Computed values

| Crystal | System | Theory | Remark | Result |
|---|---|---|---|---|
| HfF₄ adsorbate on a hydroxylated α-Al₂O₃(0001) surface with a bridging OH coverage of 15.3 per nm² | intact molecule, surface coverage 0.73 nm^-2 | r2SCAN+rVV10 | - | deformation energy of the surface 1.07 eV; deformation energy of the adsorbate 1.68 eV; interaction energy of the deformed adsorbate and surface -5.25 eV; nonlocal dispersion term of the adsorption energy -0.38 eV; zero-point energy change on adsorption 0.04 eV; highest harmonic wavenumber of the adsorbate 645 cm-1 |
| the reaction Nb(CH3)2Cl2* → Nb(CH3)Cl2* + CH3* on Si-terminated NbSi2(10-12) | - | harmonic transition-state theory on RPBE//rev-vdW-DF2 | the surface itself rearranges; only an estimate, as no saddle converged | log10 of the forward rate constant in s⁻¹ (200 °C) 12.7; log10 of the forward rate constant in s⁻¹ (300 °C) 12.7; log10 of the forward rate constant in s⁻¹ (400 °C) 12.7; log10 of the backward rate constant in s⁻¹ (300 °C, per site at unit coverages) 0.3 |
| wurtzite AlN with Ca on 16.7% of the cation sites and Zr on 16.7% of the cation sites | (0001) film at +3% biaxial strain, one quasi-random Al32Ca8Zr8N48 cell | LDA | the same calculation in HSE06 missed its lab check | calculated band gap (counting any defect levels) 1.34 eV |
| Si | defect pair of a Cr interstitial defect and a substitutional B atom, charge +1, spin 2, about Cs symmetry, nucleus: Si with 1 B at 2.09 Å and 3 Si at 2.39 Å, 4.32 Å from the atom with the most spin | r2SCAN on HSE06 geometries | - | net spin on the atom (in its Voronoi cell) 0.002 electrons |